At the HSE06 at r²SCAN's lattice level, S on Si's site next to interstitial Ni in diamond cubic Si in Fd-3m (charge +2, C1 symmetry) shows a length of the S–Ni bond at the defect center in a supercell of 64 lattice sites with single-k-point sampling of 2.143 Å.